Computed values

Within PBEsol, the orthorhombic ordered Si1.5Ge0.5C (100) surface (space group Imm2) (thickness t = 8.0 Å) is found to have an IP of 5.20 eV.
The (11-20) surface of GaAlN2 (space group P3m1) (7.9 Å film) was studied in LDA, where its IP equals 5.92 eV.
Within PBE, the monoclinic ZnSnO3 (100) surface (space group C2/m) (thickness t = 10.4 Å) is found to have an IP of 6.74 eV.
the tetragonal ordered Ge0.5Si0.5O2 (110) surface (space group I4_1md) (thickness t = 4.3 Å) was studied in HSE06@PBE, where its IP equals 10.05 eV.
Within WC, the (11-20) surface of Ga3PAsSb (space group P3m1) (8.2 Å film) is found to have an IP of 4.92 eV.
The (010) surface of SiO2 (space group Pna21) (7.1 Å film) was studied in PBE, where its IP equals 8.05 eV. In the lab, SiO2 (amorphous) shows an ionisation energy of 9.4 eV.
Within PBEsol, the rhombohedral InAlO3 (11-20) surface (space group R3m) (thickness t = 6.5 Å) is found to have an IP of 6.56 eV.
Within HSE03, the orthorhombic YSc2N3 (010) surface (space group Immm) (thickness t = 9.3 Å) is found to have an IP of 3.73 eV.
Within PBEsol, the h-WO3 (11-20) surface (space group P6/mmm) (thickness t = 12.3 Å) is found to have an IP of 6.51 eV.
Within r2SCAN, a free-standing 2D crystal of GeSe is found to have an IP of 4.65 eV.
Within HSE06@PBE, the zinc-blende CdSe (110) surface (thickness t = 8.8 Å) is found to have an IP of 6.29 eV. In the lab, CdSe (phase not stated) shows an ionisation energy of 6.62 eV (single crystal, (110) face, 1x1 surface).
A sheet of tetradymite-type Sb2SeTe2 (space group R-3m) (1 layer) was studied in PBEsol+D3, where its IP equals 4.80 eV.
Within PBE, the (11-20) surface of Na3Li3Bi2 (space group P-6m2) (10.4 Å film) is found to have an IP of 3.52 eV.
the orthorhombic PbCaO2 (100) surface (space group Pmma) (thickness t = 4.9 Å) was studied in RPBE+D3, where its IP equals 3.52 eV.
The (110) surface of 3C-SiC (space group F-43m) (6.2 Å film, hydrogen-capped) was studied in HSE06@PBE, where its IP equals 5.79 eV.
Within PBE, a thin film exposing the (11-20) face of AlBN2 (t_film ≈ 9 Å, surface ∥ parent {110}_cubic, outermost N → As) is found to have an IP of 5.15 eV.